A W interstitial in diamond cubic elemental silicon was studied in DD-RSH-CAM (remark: a lower state may be missing; this method missed its lab check on levels), where its zero phonon line (electron capture at charge +1) equals 0.74 eV, its relaxation energy (electron capture at charge +1) equals 0.10 eV, its mean phonon energy (electron capture at charge +1) equals 36 meV, its lower bound on the Huang Rhys factor (electron capture at charge +1) equals 2.8, its classical barrier to nonradiative capture (electron capture at charge +1) equals 1.03 eV and its emission peak if radiative (electron capture at charge +1) equals 0.64 eV.
Within r2SCAN with HSE06 band edges, a Cu interstitial in cubic yttrium sesquioxide (remark: a lower state may be missing; the carriers may be the host's own) is found to have a zero phonon line (electron capture at charge +2) of 4.32 eV, a relaxation energy (electron capture at charge +2) of 1.61 eV and an emission width at 300 K (electron capture at charge +2) of 0.76 eV.
Within r2SCAN+rVV10 with HSE06 band edges, substitutional Ir on the Ge site in alpha-germanium(II) telluride [R3m] (remark: this method missed its lab check on levels) is found to have a zero phonon line (electron capture at charge -2) of 0.49 eV and a relaxation energy (electron capture at charge -2) of 0.29 eV.
Substitutional H on the N site in Al7BN8 [Cm] (ordered alloy, Wyckoff position 2a, neighbors: 1 B + 3 Al, mean distance 1.83 Å) was studied in DD-RSH-CAM (remark: a charge may not be stable; the carriers may be the host's own), where its zero phonon line (hole capture at charge -1) equals 5.20 eV, its relaxation energy (hole capture at charge -1) equals 0.81 eV, its mean phonon energy (hole capture at charge -1) equals 86 meV, its lower bound on the Huang Rhys factor (hole capture at charge -1) equals 9.3, its classical barrier to nonradiative capture (hole capture at charge -1) equals 5.98 eV and its emission peak if radiative (hole capture at charge -1) equals 4.39 eV.
Within r2SCAN with HSE06 band edges, substitutional Ce on the Si site in alpha-trisilicon tetranitride (6c Wyckoff site, 4 N neighbors, mean distance 1.74 Å) (remark: not checked against measurements) is found to have a zero phonon line (electron capture at charge 0) of 3.08 eV, a relaxation energy (electron capture at charge 0) of 1.11 eV and an emission width at 300 K (electron capture at charge 0) of 0.67 eV.
Ca on Si's site in Si2ON2 [Cmc21] was studied in HSE06, where its zero phonon line (electron capture at charge -1) equals 4.31 eV, its relaxation energy (electron capture at charge -1) equals 1.81 eV, its mean phonon energy (electron capture at charge -1) equals 73 meV, its classical barrier to nonradiative capture (electron capture at charge -1) equals 0.86 eV, its emission peak if radiative (electron capture at charge -1) equals 2.50 eV and its emission width at 300 K (electron capture at charge -1) equals 0.91 eV.
Within DD-RSH-CAM, a substitutional Er impurity in cubic diamond (carbon) (remark: not converged with the cell's size; this method missed its lab check on levels) is found to have a zero phonon line (electron capture at charge 0) of 3.07 eV, a relaxation energy (electron capture at charge 0) of 0.38 eV, a mean phonon energy (electron capture at charge 0) of 69 meV, a classical barrier to nonradiative capture (electron capture at charge 0) of 4.77 eV, an emission peak if radiative (electron capture at charge 0) of 2.69 eV and an emission width at 300 K (electron capture at charge 0) of 0.41 eV.
Within r2SCAN with HSE06 band edges, substitutional Ni on the Ge site in zinc-blende GeSi [F-43m] (remark: this method missed its lab check on levels) is found to have a zero phonon line (electron capture at charge 0) of 0.59 eV.
Substitutional Sc on the Hf site in hafnium zirconate [Cmmm] was studied in DD-RSH-CAM (remark: a lower state may be missing; this method missed its lab check on levels), where its zero phonon line (electron capture at charge 0) equals 5.03 eV, its relaxation energy (electron capture at charge 0) equals 1.63 eV, its mean phonon energy (electron capture at charge 0) equals 51 meV, its lower bound on the Huang Rhys factor (electron capture at charge 0) equals 32.0, its classical barrier to nonradiative capture (electron capture at charge 0) equals 1.77 eV and its emission peak if radiative (electron capture at charge 0) equals 3.40 eV.
Substitutional Re on the Zn site in IGZO [R3m] was studied in DD-RSH-CAM, where its zero phonon line (electron capture at charge +4) equals 2.78 eV, its relaxation energy (electron capture at charge +4) equals 1.01 eV, its mean phonon energy (electron capture at charge +4) equals 90 meV, its classical barrier to nonradiative capture (electron capture at charge +4) equals 0.77 eV, its emission peak if radiative (electron capture at charge +4) equals 1.77 eV and its emission width at 300 K (electron capture at charge +4) equals 0.73 eV.
Within r2SCAN with HSE06 band edges, an Al interstitial in macedonite (lead(II) titanate) (remark: a lower state may be missing) is found to have a zero phonon line (hole capture at charge +2) of 2.76 eV, a relaxation energy (hole capture at charge +2) of 0.93 eV, a mean phonon energy (hole capture at charge +2) of 76 meV, a lower bound on the Huang Rhys factor (hole capture at charge +2) of 12.3, a classical barrier to nonradiative capture (hole capture at charge +2) of 0.89 eV and an emission width at 300 K (hole capture at charge +2) of 0.66 eV.
Substitutional Ni on the B site in h-boron nitride was studied in r2SCAN+rVV10 with HSE06 band edges (remark: this method missed its lab check on levels), where its zero phonon line (electron capture at charge 0) equals 2.78 eV, its relaxation energy (electron capture at charge 0) equals 0.38 eV, its mean phonon energy (electron capture at charge 0) equals 123 meV, its classical barrier to nonradiative capture (electron capture at charge 0) equals 3.83 eV and its emission width at 300 K (electron capture at charge 0) equals 0.51 eV.
Within HSE06, substitutional Zn on the Ga site in beta-gallium sesquioxide [C2/m] (Wyckoff letter i, multiplicity 4, bonded to 4 O, mean bond length 1.85 Å) (remark: a lower state may be missing; not checked against measurements) is found to have a zero phonon line (electron capture at charge 0) of 3.24 eV, a relaxation energy (electron capture at charge 0) of 1.21 eV, a mean phonon energy (electron capture at charge 0) of 53 meV, a lower bound on the Huang Rhys factor (electron capture at charge 0) of 22.7, a classical barrier to nonradiative capture (electron capture at charge 0) of 0.85 eV and an emission peak if radiative (electron capture at charge 0) of 2.03 eV.
W on Ge's site in α-quartz GeO2 [P3121] was studied in r2SCAN with HSE06 band edges, where its zero phonon line (hole capture at charge +1) equals 3.34 eV, its relaxation energy (hole capture at charge +1) equals 1.15 eV, its mean phonon energy (hole capture at charge +1) equals 92 meV, its lower bound on the Huang Rhys factor (hole capture at charge +1) equals 12.4, its classical barrier to nonradiative capture (hole capture at charge +1) equals 1.05 eV and its emission width at 300 K (hole capture at charge +1) equals 0.79 eV.
Substitutional Rh on the Hf site in monoclinic hafnium(IV) oxide was studied in DD-RSH-CAM, where its zero phonon line (electron capture at charge 0) equals 4.52 eV, its relaxation energy (electron capture at charge 0) equals 0.89 eV, its mean phonon energy (electron capture at charge 0) equals 74 meV, its lower bound on the Huang Rhys factor (electron capture at charge 0) equals 12.0, its classical barrier to nonradiative capture (electron capture at charge 0) equals 3.69 eV and its emission peak if radiative (electron capture at charge 0) equals 3.63 eV.
Interstitial Cr in ZnTe [F-43m] was studied in HSE06 (remark: a lower state may be missing; the guest may have taken a host atom's site; this method missed its lab check on levels), where its zero phonon line (hole capture at charge 0) equals 1.87 eV, its relaxation energy (hole capture at charge 0) equals 1.15 eV, its emission peak if radiative (hole capture at charge 0) equals 0.72 eV and its emission width at 300 K (hole capture at charge 0) equals 0.58 eV.
A Ta interstitial in cubic gallium monophosphide was studied in r2SCAN with HSE06 band edges (remark: a lower state may be missing), where its zero phonon line (electron capture at charge +2) equals 1.32 eV, its relaxation energy (electron capture at charge +2) equals 0.16 eV, its mean phonon energy (electron capture at charge +2) equals 29 meV, its lower bound on the Huang Rhys factor (electron capture at charge +2) equals 5.5, its classical barrier to nonradiative capture (electron capture at charge +2) equals 2.12 eV and its emission width at 300 K (electron capture at charge +2) equals 0.22 eV.
A Cu interstitial in B-ditantalum pentoxide [C2/c] was studied in DD-RSH-CAM (remark: a lower state may be missing; this method missed its lab check on levels), where its zero phonon line (hole capture at charge +1) equals 4.21 eV, its relaxation energy (hole capture at charge +1) equals 1.36 eV, its mean phonon energy (hole capture at charge +1) equals 54 meV, its classical barrier to nonradiative capture (hole capture at charge +1) equals 1.49 eV, its emission peak if radiative (hole capture at charge +1) equals 2.85 eV and its emission width at 300 K (hole capture at charge +1) equals 0.72 eV.
Within r2SCAN with HSE06 band edges, substitutional As on the Ti site in tetragonal perovskite barium metatitanate (remark: the perfect host is probably unstable at 0 K; this method missed its lab check on levels) is found to have a zero phonon line (hole capture at charge -1) of 2.10 eV, a relaxation energy (hole capture at charge -1) of 0.92 eV, a mean phonon energy (hole capture at charge -1) of 76 meV, a lower bound on the Huang Rhys factor (hole capture at charge -1) of 12.0, a classical barrier to nonradiative capture (hole capture at charge -1) of 0.38 eV and an emission width at 300 K (hole capture at charge -1) of 0.66 eV.
Substitutional vanadium on the Si site in alpha-quartz silicon(IV) oxide was studied in r2SCAN with HSE06 band edges (remark: this method missed its lab check on levels), where its zero phonon line (electron capture at charge +1) equals 4.46 eV, its relaxation energy (electron capture at charge +1) equals 1.18 eV, its mean phonon energy (electron capture at charge +1) equals 121 meV, its lower bound on the Huang Rhys factor (electron capture at charge +1) equals 9.8, its classical barrier to nonradiative capture (electron capture at charge +1) equals 2.26 eV and its emission width at 300 K (electron capture at charge +1) equals 0.90 eV.
Within r2SCAN with HSE06 band edges, a Cl interstitial in CuAu-ordered AlAs2Ga (alloy with an ordered atomic arrangement) (remark: a lower state may be missing) is found to have a zero phonon line (electron capture at charge 0) of 1.16 eV, a relaxation energy (electron capture at charge 0) of 1.19 eV, a mean phonon energy (electron capture at charge 0) of 15 meV, a lower bound on the Huang Rhys factor (electron capture at charge 0) of 77.6 and a classical barrier to nonradiative capture (electron capture at charge 0) of 0.00 eV.
Interstitial Zn in YAG (Y3Al5O12) [Ia-3d] was studied in DD-RSH-CAM (remark: a lower state may be missing; a charge may not be stable; this method missed its lab check on levels), where its zero phonon line (hole capture at charge +1) equals 6.75 eV, its relaxation energy (hole capture at charge +1) equals 1.76 eV, its mean phonon energy (hole capture at charge +1) equals 70 meV, its lower bound on the Huang Rhys factor (hole capture at charge +1) equals 25.0, its classical barrier to nonradiative capture (hole capture at charge +1) equals 3.54 eV and its emission peak if radiative (hole capture at charge +1) equals 4.99 eV.
Interstitial Cu in monoclinic ZrO2 [P21/c] was studied in HSE06 (remark: a lower state may be missing; this method missed its lab check on levels), where its zero phonon line (electron capture at charge +2) equals 2.76 eV, its relaxation energy (electron capture at charge +2) equals 1.45 eV, its mean phonon energy (electron capture at charge +2) equals 61 meV, its classical barrier to nonradiative capture (electron capture at charge +2) equals 0.30 eV, its emission peak if radiative (electron capture at charge +2) equals 1.31 eV and its emission width at 300 K (electron capture at charge +2) equals 0.77 eV.
Within r2SCAN+rVV10 with HSE06 band edges, a Si interstitial in 3R-moly disulfide [R3m] (remark: a lower state may be missing) is found to have a zero phonon line (hole capture at charge 0) of 1.04 eV, a relaxation energy (hole capture at charge 0) of 0.46 eV, a mean phonon energy (hole capture at charge 0) of 18 meV, a lower bound on the Huang Rhys factor (hole capture at charge 0) of 25.1, a classical barrier to nonradiative capture (hole capture at charge 0) of 0.18 eV and an emission width at 300 K (hole capture at charge 0) of 0.37 eV.